DFT results

Within r2SCAN, Sr2InAl7 (P-4m2) is found to have an absolute value of the nuclear quadrupole coupling constant of indium of 161 MHz and a highest-frequency In NQR line of 26.8 MHz.
AgGaO2 (I-42d) was studied in r2SCAN, where its basal-plane hole effective mass equals 2.3 mₑ.
Within r²SCAN+U, Ti15VO24 (P1) is found to have a K/G of 2.61, a longitudinal sound velocity of 8.12 km s⁻¹, a transverse speed of sound of 4.09 km s⁻¹, an average sound velocity of 4.59 km s⁻¹, a θ_Debye of 619 K and a κL,min of 1.9 W/(m·K).
Within r2SCAN, CaAu2GaAl (P4/nmm) is found to have a density of states at the Fermi level of 0.38 per eV per atom.
Mg5HfPt6 (Cmmm) was studied in r2SCAN, where its density of states at the Fermi level equals 0.23 per eV per atom.
AmScSb (P4/nmm) was studied in r²SCAN+rVV10, where its Sc–Sb nearest-neighbor distance equals 3.00 Å and its Am–Sb nearest-neighbor distance equals 3.26 Å.
Sc3ZnAl (Cmcm) was studied in r2SCAN, where its net spin moment equals 0.26 μB/atom.
Sr2RhAu (P21/m) was studied in r2SCAN, where its elastic stiffness C46 equals -0.3 GPa.
CsAgRu2O8 (R-3) was studied in r2SCAN, where its plasma frequency ωp equals 0.69 eV, its Fermi velocity vF (rms) equals 0.88 ×10⁵ m/s, its resistivity–mean free path product (ρλ) equals 95.5 ×10⁻¹⁶ Ω m², its lowest plasma frequency ωp equals 0.56 eV, its largest principal plasma frequency equals 0.75 eV and its resistivity × MFP along the best axis equals 85.0 ×10⁻¹⁶ Ω m².
Pb3Fe2(PO4)4 (P21/c) was studied in r²SCAN+U, where its mean-field ordering temperature equals 73 K, its paramagnetic Curie temperature θp equals -101 K, its energy span of the magnon dispersion equals 9.0 meV, its maximum spin wave speed c_max equals 5.7 km s⁻¹ and its magnon velocity (minimum) equals 0.32 km s⁻¹.
Within r²SCAN+rVV10, Y2SnTe4 (C2/m) is found to have a first-order pressure coefficient of the electronic gap of -68.6 meV/GPa, a computed derivative of the band gap with respect to ln V of 2.41 eV, a computed slope of the minimum direct gap vs. ln(V/V0) of 2.82 eV and a B of 35.1 GPa.
CuNiPtO4 (Imma) was studied in HSE06, where its largest unsigned sphere-projected magnetic moment among nickel sites equals 1.66 μB and its largest unsigned sphere-projected magnetic moment among copper sites equals 0.70 μB.
C6H10NNaO9S (P-1) was studied in r²SCAN+rVV10, where its computed electronic band gap equals 2.54 eV.
Eu2FeN3 (P-1) was studied in r2SCAN, where its ΔHf equals -0.88 eV/atom.
Within r2SCAN, Y2CoIrSi4 (Amm2) is found to have a width of the photon-energy range with hyperbolic dispersion of 0.00 eV and a mean imaginary dielectric constant ε₂ due to interband transitions at wavelengths of 800 to 2500 nm of 29.
Within r2SCAN, Zr2Ir2Ge (C2/c) is found to have an average atomic basin volume of zirconium from Bader analysis of 13.5 Å3, an average atomic basin volume of iridium from Bader analysis of 21.9 Å3 and an average atomic basin volume of germanium from Bader analysis of 17.1 Å3.
RbAuH2 (I4/mcm) was studied in r2SCAN, where its basal-plane hole effective mass equals 1.2 mₑ and its hole effective mass along c equals 0.40 mₑ.
Within r2SCAN, Ba(BF4)3 (P63/m) is found to have a B–F nearest-neighbor distance of 1.39 Å and a Ba–F nearest-neighbor distance of 2.67 Å.
Within r2SCAN, ordered LaIr2Sb0.5As1.5 (P-4m2) is found to have a La 5d projected DOS at the Fermi level (states/eV per La atom) of 0.45, a La 4f projected DOS at the Fermi level (states/eV per La atom) of 0.11, an Ir 5d projected DOS at the Fermi level (states/eV per Ir atom) of 0.43, a Sb 5s projected DOS at the Fermi level (states/eV per Sb atom) of 0.050, a Sb 5p projected DOS at the Fermi level (states/eV per Sb atom) of 0.25 and an As 4s projected DOS at the Fermi level (states/eV per As atom) of 0.040.
KPu2Cl7 (Cmmm) was studied in r²SCAN+rVV10 shifted to the HSE06 gap, where its static refractive index n(0) equals 1.68, its ε_inf equals 2.83, its real refractive index (589 nm) equals 1.71, its zero-frequency electronic birefringence Δn(0) equals 0.027, its Δn(589 nm) equals 0.032 and its Abbe number equals 39.
Within r2SCAN, Mg5Pd6Si (Cmmm) is found to have a free-carrier plasma energy without interband screening of 6.32 eV, a smallest principal Drude plasma energy ħω_p of 5.62 eV, an energy of the lowest plasmon mode of 15.40 eV, a localized surface plasmon resonance quality factor −ε1/ε2 at 633 nm of 1.3, a solar absorptance of an opaque sample of 27 % and a daylight transmission at 10 nm thickness of 50 %.
ScPt2Zn2Ga2 (R-3m) was studied in r2SCAN, where its small-sphere absorption in water over the 400–700 nm range equals 18 μm²/μm³ and its small-sphere absorption in water over the 700–1350 nm range equals 6.4 μm²/μm³.
FrCdAuS2 (Cmme) was studied in r²SCAN+rVV10, where its E(VB) − E(VB−1) equals 0.14 eV.
Within r²SCAN+rVV10, C14H16CdN2O6S (C2/c) is found to have an elastic stiffness C46 of -0.9 GPa.
Within r2SCAN, Ga3Ge (Pm-3m) is found to have an average volume per atom of 18.2 A^3/atom.
The 193Ir Mössbauer effect in SrIr2Sb2 (C2/m) was studied in r2SCAN, where its Ir IS vs. Ir metal equals -1.03 mm/s.
Within r²SCAN+rVV10, LiCa2LaTe4 (P2/m) is found to have an occupied Te 5p band center relative to the valence band maximum of -1.63 eV.
Within r2SCAN, Y4Rh3Au (P4/mmm) is found to have a small-sphere absorption in water over the 400–700 nm range of 25 μm²/μm³ and a small-sphere absorption in water over the 700–1350 nm range of 6.7 μm²/μm³.
Y3Mg3Ag2Ga (P-62m) was studied in r2SCAN, where its plasma frequency ωp equals 3.55 eV, its Fermi velocity vF (rms) equals 4.09 ×10⁵ m/s, its resistivity–mean free path product (ρλ) equals 17.2 ×10⁻¹⁶ Ω m², its lowest plasma frequency ωp equals 2.75 eV, its largest principal plasma frequency equals 4.77 eV and its resistivity × MFP along the best axis equals 10.1 ×10⁻¹⁶ Ω m².
CaYAuS3 (Cmcm) was studied in r2SCAN, where its occupation n_4d per Y atom equals 1.9, its occupation n_5d per Au atom equals 9.5, its occupied Au 5d band center relative to the valence band maximum equals -4.02 eV, its occupation n_3p per S atom equals 4.9 and its occupied S 3p band center relative to the valence band maximum equals -2.79 eV.
Within r2SCAN, Y10PtIn3 (P63/mmc) is found to have a bandgap calculated with spin–orbit coupling (SOC) of 0.00 eV.
Within r²SCAN+rVV10 shifted to the HSE06 gap, Li(N2H4)(BH4) (Cc) is found to have an E_onset (direct absorption, α = 1/μm) of 7.66 eV, a computed absorption threshold measured from the band-gap energy of 0.04 eV, an E_onset (direct absorption, α = 10/μm) of 7.91 eV, a direct absorption coefficient at 589 nm of 0.00 per μm and a limiting efficiency of a 0.5-micrometre-thick solar cell based on the direct absorption spectrum of 0.0 %.